{"formula": "rhombohedral Pt3TeSe5", "sg": "R3, rhombohedral", "xc": "PBE+D3(BJ)", "cell volume per atom [Å^3/atom]": 21}
{"formula": "monoclinic W2SSe3", "sg": "C2/m, monoclinic", "case": "sheet, N = 2 layers", "xc": "HSE06@PBE", "valence band maximum below the vacuum level [eV]": 5.4}
{"formula": "monoclinic Ba4Si7Ge", "sg": "C2, monoclinic", "xc": "DFT-LDA", "remark": "doubtful: it includes the strain energy of another functional's geometry", "E_mix (ref. BaGe2 and BaSi2, both I41/amd) [meV atom⁻¹]": 1.456}
{"formula": "orthorhombic SnSi2C3", "sg": "Cmc21, orthorhombic", "xc": "PBE+D3", "remark": "doubtful: it includes the strain energy of another functional's geometry", "E_mix (ref. SiC and SnC, both P63mc) [meV atom⁻¹]": 21.22}